DFT results

| formula | symmetry | case | method | strain normal to the shear plane at 21% shear strain [%] |
|---|---|---|---|---|
| TaAl3 | I4/mmm | D022 structure, in shear on (001) along [010], other stresses relaxed | DFT-r2SCAN | 3.5 |